DFT results

| crystal | symmetry | method | result |
|---|---|---|---|
| ReYbBa₂O₆ | Fm3̄m | r²SCAN | absorptive part of the interband relative permittivity at 0.5 eV 5.8; absorptive part of the interband relative permittivity at 0.75 eV 3.9; absorptive part of the interband relative permittivity at 1 eV 3.4; absorptive part of the interband relative permittivity at 1.25 eV 5.9; absorptive part of the interband relative permittivity at 1.5 eV 4.3; absorptive part of the interband relative permittivity at 2 eV 0.60 |
| Al₂NiTm | Cmcm | r²SCAN | absorptive part of the interband relative permittivity at 0.5 eV 38; absorptive part of the interband relative permittivity at 0.75 eV 28; absorptive part of the interband relative permittivity at 1 eV 17; absorptive part of the interband relative permittivity at 1.25 eV 26; absorptive part of the interband relative permittivity at 1.5 eV 33; absorptive part of the interband relative permittivity at 2 eV 20 |
| Zn₄Ir₄Ba₃ | I4̄3m | r²SCAN | absorptive part of the interband relative permittivity at 3 eV 8.6; absorptive part of the interband relative permittivity at 5 eV 5.6 |
| In4I4Br | C2/m | r²SCAN+rVV10 | absorptive part of the interband relative permittivity at 3 eV 5.4; absorptive part of the interband relative permittivity at 5 eV 6.6 |
| Ba2PdAu4Ga3 | P-4m2 | r²SCAN | absorptive part of the interband relative permittivity at 0.5 eV 86; absorptive part of the interband relative permittivity at 0.75 eV 47; absorptive part of the interband relative permittivity at 1 eV 34; absorptive part of the interband relative permittivity at 1.25 eV 22; absorptive part of the interband relative permittivity at 1.5 eV 18; absorptive part of the interband relative permittivity at 2 eV 15 |
| TaV6W5 | Immm | r²SCAN | absorptive part of the interband relative permittivity at 0.5 eV 42; absorptive part of the interband relative permittivity at 0.75 eV 20; absorptive part of the interband relative permittivity at 1 eV 20; absorptive part of the interband relative permittivity at 1.25 eV 21; absorptive part of the interband relative permittivity at 1.5 eV 22; absorptive part of the interband relative permittivity at 2 eV 24 |
| LaPt2In7 | I4/mmm | r²SCAN | absorptive part of the interband relative permittivity at 3 eV 11; absorptive part of the interband relative permittivity at 5 eV 6.7 |
| Pd₅Sc₄Y | P4/mmm | r²SCAN | absorptive part of the interband relative permittivity at 0.5 eV 73; absorptive part of the interband relative permittivity at 0.75 eV 21; absorptive part of the interband relative permittivity at 1 eV 16; absorptive part of the interband relative permittivity at 1.25 eV 17; absorptive part of the interband relative permittivity at 1.5 eV 10; absorptive part of the interband relative permittivity at 2 eV 5.6 |
| Pd₂RuNb | P4/mmm | r²SCAN | absorptive part of the interband relative permittivity at 3 eV 27; absorptive part of the interband relative permittivity at 5 eV 8.0 |
| Y8Sb3AsTe4 | R-3m | r²SCAN+rVV10 | absorptive part of the interband relative permittivity at 0.5 eV 8.4; absorptive part of the interband relative permittivity at 0.75 eV 7.0; absorptive part of the interband relative permittivity at 1 eV 3.5; absorptive part of the interband relative permittivity at 1.25 eV 2.2; absorptive part of the interband relative permittivity at 1.5 eV 1.9; absorptive part of the interband relative permittivity at 2 eV 4.1 |
| Ca2Pd5Au4 | Fmmm | r²SCAN | absorptive part of the interband relative permittivity at 0.5 eV 42; absorptive part of the interband relative permittivity at 0.75 eV 35; absorptive part of the interband relative permittivity at 1 eV 30; absorptive part of the interband relative permittivity at 1.25 eV 25; absorptive part of the interband relative permittivity at 1.5 eV 22; absorptive part of the interband relative permittivity at 2 eV 15 |
| BaMg2AgAu4 | R-3m | r²SCAN | absorptive part of the interband relative permittivity at 0.5 eV 34; absorptive part of the interband relative permittivity at 0.75 eV 33; absorptive part of the interband relative permittivity at 1 eV 37; absorptive part of the interband relative permittivity at 1.25 eV 39; absorptive part of the interband relative permittivity at 1.5 eV 35; absorptive part of the interband relative permittivity at 2 eV 21 |
| Sn₂Ag₂Y | P4/nmm | r²SCAN | absorptive part of the interband relative permittivity at 3 eV 13; absorptive part of the interband relative permittivity at 5 eV 5.9 |
| IrRuYP₂ | I4̄m2 | r²SCAN | absorptive part of the interband relative permittivity at 0.5 eV 17; absorptive part of the interband relative permittivity at 0.75 eV 20; absorptive part of the interband relative permittivity at 1 eV 23; absorptive part of the interband relative permittivity at 1.25 eV 24; absorptive part of the interband relative permittivity at 1.5 eV 27; absorptive part of the interband relative permittivity at 2 eV 17 |
| LiNi2P2 | I4/mmm | r²SCAN | absorptive part of the interband relative permittivity at 3 eV 5.5; absorptive part of the interband relative permittivity at 5 eV 6.1 |
| Ga₄Rh₅Ni | P4/mmm | r²SCAN | absorptive part of the interband relative permittivity at 3 eV 14; absorptive part of the interband relative permittivity at 5 eV 5.0 |
| InPt₉Hf₂ | P4/mmm | r²SCAN | absorptive part of the interband relative permittivity at 3 eV 23; absorptive part of the interband relative permittivity at 5 eV 10 |
| Al₂Ag₃Mg | P4/mmm | r²SCAN | absorptive part of the interband relative permittivity at 3 eV 11; absorptive part of the interband relative permittivity at 5 eV 2.0 |
| GaNiSc | Pnma | r²SCAN | absorptive part of the interband relative permittivity at 0.5 eV 85; absorptive part of the interband relative permittivity at 0.75 eV 43; absorptive part of the interband relative permittivity at 1 eV 24; absorptive part of the interband relative permittivity at 1.25 eV 20; absorptive part of the interband relative permittivity at 1.5 eV 18; absorptive part of the interband relative permittivity at 2 eV 20 |
| Ba2Mo2N5 | C2/m | r²SCAN | absorptive part of the interband relative permittivity at 0.5 eV 0.00; absorptive part of the interband relative permittivity at 0.75 eV 0.28; absorptive part of the interband relative permittivity at 1 eV 1.3; absorptive part of the interband relative permittivity at 1.25 eV 2.3; absorptive part of the interband relative permittivity at 1.5 eV 3.0; absorptive part of the interband relative permittivity at 2 eV 5.7 |
| Pt₅RhHf₂ | Pbam | r²SCAN | absorptive part of the interband relative permittivity at 3 eV 30; absorptive part of the interband relative permittivity at 5 eV 11 |
| CuMgP | P6̄2m | r²SCAN | absorptive part of the interband relative permittivity at 0.5 eV 0.04; absorptive part of the interband relative permittivity at 0.75 eV 0.07; absorptive part of the interband relative permittivity at 1 eV 0.30; absorptive part of the interband relative permittivity at 1.25 eV 0.56; absorptive part of the interband relative permittivity at 1.5 eV 1.0; absorptive part of the interband relative permittivity at 2 eV 3.3 |
| Ir₄NdB₄ | P4₂/n | r²SCAN | absorptive part of the interband relative permittivity at 0.5 eV 46; absorptive part of the interband relative permittivity at 0.75 eV 31; absorptive part of the interband relative permittivity at 1 eV 18; absorptive part of the interband relative permittivity at 1.25 eV 20; absorptive part of the interband relative permittivity at 1.5 eV 18; absorptive part of the interband relative permittivity at 2 eV 19 |
| graphite (C) | P6₃/mmc | r²SCAN+rVV10 | absorptive part of the interband relative permittivity at 0.5 eV 18; absorptive part of the interband relative permittivity at 0.75 eV 14; absorptive part of the interband relative permittivity at 1 eV 10; absorptive part of the interband relative permittivity at 1.25 eV 8.0; absorptive part of the interband relative permittivity at 1.5 eV 6.8; absorptive part of the interband relative permittivity at 2 eV 5.8 |